Formula	Case	Method	Remark	Result
gaseous RuI	-	PBE0-D3(BJ)	spin-orbit coupling is treated only roughly	magnitude of the dipole moment 4.75 D; E_HOMO -5.99 eV; calculated HOMO/LUMO gap, ΔE_H-L 3.11 eV; zero-point vibrational energy (ZPVE) 1.3 kJ/mol; standard molar entropy at 298 K 269 J/(mol K); harmonic frequency of the mode with the highest IR intensity 214 1/cm
gaseous GaFBr	name: bromofluorogallium	ωB97M-V without VV10//ωB97X-D3(BJ)	-	net dipole moment 2.12 D
gaseous Gd(C8H17N2)3 (C8H17N2 has SMILES CC[N-]C(C)=NC(C)(C)C)	from the crystal with space group P21/c, 4 formula units per primitive cell	rev-vdW-DF2	-	permanent electric dipole moment (μ) 0.42 D; ⟨Gd–N⟩ 2.403 Å
gaseous CoCpCl	-	ωB97X-D3(BJ)	-	net dipole moment 3.73 D
gaseous Cu4(C9H18N3)2(hmds)2 (C9H18N3 has SMILES CCN(CC)C(=[N-])N1CCCC1)	from the crystal with space group P-1, 1 formula unit per primitive cell	rev-vdW-DF2	-	permanent electric dipole moment (μ) 0.28 D; ⟨Cu–N⟩ 1.874 Å; mean bridged Cu-Cu distance 2.679 Å
gaseous GaC6H13O3, the monomer of Ga2(C4H7O3)2(Me)4 (C4H7O3 has SMILES COC(=O)C(C)[O-])	from the crystal with space group P21/c, 2 formula units per primitive cell	rev-vdW-DF2	-	permanent electric dipole moment (μ) 4.23 D; lowest harmonic wavenumber 36 1/cm
gaseous Si(OMe)3(OAc)	name: (acetato)trimethoxysilane	ωB97M-V without VV10//ωB97X-D3(BJ)	-	net dipole moment 1.33 D
neutral S atom interacting with a neutral As atom in vacuum	sign convention: + for a positive As end, state: lowest found	scalar-relativistic r²SCAN	-	dipole at 1.1 Å internuclear separation -0.73 D; dipole at 1.2 Å internuclear separation -0.81 D; dipole at 1.3 Å internuclear separation -0.76 D; dipole at 1.4 Å internuclear separation -0.60 D; dipole at 1.5 Å internuclear separation -0.37 D; dipole at 1.6 Å internuclear separation -0.09 D
gaseous GaCl3(thf)	name: trichloro(tetrahydrofuran)gallium	ωB97M-V without VV10//ωB97X-D3(BJ)	-	net dipole moment 6.75 D
gaseous Au2(C10H17N2)2 (C10H17N2 has SMILES CC1(C)CC2CC(C)(C)[N-]C2=N1)	from the crystal with space group Pbca, 4 formula units per primitive cell	rev-vdW-DF2	-	permanent electric dipole moment (μ) 0.00 D; ⟨Au–N⟩ 2.023 Å; mean bridged Au-Au distance 2.866 Å
gaseous Ir(NO)	name: nitrosyliridium	ωB97M-V without VV10//ωB97X-D3(BJ)	-	net dipole moment 2.86 D
gaseous SiH3(OSiH3)	-	PBE0-D3(BJ)	-	magnitude of the dipole moment 0.30 D; E_HOMO -8.74 eV; calculated HOMO/LUMO gap, ΔE_H-L 8.24 eV; zero-point vibrational energy (ZPVE) 143.1 kJ/mol; standard molar entropy at 298 K 315 J/(mol K); harmonic frequency of the mode with the highest IR intensity 950 1/cm
gaseous Bi(vinyl)3	-	PBE0-D3(BJ)	-	magnitude of the dipole moment 0.02 D; E_HOMO -6.74 eV; calculated HOMO/LUMO gap, ΔE_H-L 6.20 eV; zero-point vibrational energy (ZPVE) 328.1 kJ/mol; standard molar entropy at 298 K 416 J/(mol K); harmonic frequency of the mode with the highest IR intensity 1255 1/cm
gaseous TaF4Cl	name: chlorotetrafluorotantalum	ωB97M-V without VV10//ωB97X-D3(BJ)	-	net dipole moment 0.72 D
gaseous [Ti(OH)4]2	-	PBE0-D3(BJ)	-	magnitude of the dipole moment 2.48 D; E_HOMO -8.52 eV; calculated HOMO/LUMO gap, ΔE_H-L 6.84 eV; zero-point vibrational energy (ZPVE) 283.7 kJ/mol; standard molar entropy at 298 K 546 J/(mol K); harmonic frequency of the mode with the highest IR intensity 767 1/cm
gaseous TiBr3	-	PBE0-D3(BJ)	-	magnitude of the dipole moment 0.00 D; E_HOMO -7.65 eV; calculated HOMO/LUMO gap, ΔE_H-L 4.44 eV; zero-point vibrational energy (ZPVE) 7.3 kJ/mol; standard molar entropy at 298 K 362 J/(mol K); harmonic frequency of the mode with the highest IR intensity 400 1/cm
gaseous GeMe(OH)	name: hydroxo(methyl)germanium	ωB97M-V without VV10//ωB97X-D3(BJ)	-	net dipole moment 0.92 D
gaseous GaCpMe	name: (cyclopentadienyl)(methyl)gallium	ωB97M-V without VV10//ωB97X-D3(BJ)	-	net dipole moment 0.85 D
gaseous [MoI4]2	-	PBE0-D3(BJ)	a ground state's spin is unsure	magnitude of the dipole moment 0.34 D; E_HOMO -6.94 eV; calculated HOMO/LUMO gap, ΔE_H-L 2.68 eV; zero-point vibrational energy (ZPVE) 16.4 kJ/mol; standard molar entropy at 298 K 685 J/(mol K); harmonic frequency of the mode with the highest IR intensity 218 1/cm
gaseous IrH(MeCp)(SiH3)	-	ωB97X-D3(BJ)	-	net dipole moment 4.57 D
neutral Ge atom interacting with a neutral La atom in vacuum	sign convention: + for a positive La end, state: lowest found	scalar-relativistic r²SCAN	-	dipole at 0.7 Å internuclear separation 1.18 D; dipole at 0.8 Å internuclear separation 1.61 D; dipole at 0.9 Å internuclear separation 2.70 D; dipole at 1 Å internuclear separation 3.83 D; dipole at 1.1 Å internuclear separation 4.73 D; dipole at 1.2 Å internuclear separation 5.22 D
gaseous Nb(SiHCl2)Cl4	-	ωB97X-D3(BJ)	-	net dipole moment 0.98 D
an isolated pair of neutral Y and Ag atoms	lowest electronic state found, positive if the Ag end is positive	scalar-relativistic r²SCAN	-	dipole at 1.3 Å internuclear separation -6.30 D; dipole at 1.4 Å internuclear separation -5.94 D; dipole at 1.5 Å internuclear separation -3.83 D; dipole at 1.6 Å internuclear separation -3.80 D; dipole at 1.8 Å internuclear separation -1.50 D; dipole at 2 Å internuclear separation -1.32 D
gaseous Ru(acac)2(CO)	name: bis(acetylacetonato)(carbonyl)ruthenium	ωB97M-V without VV10//ωB97X-D3(BJ)	-	net dipole moment 1.73 D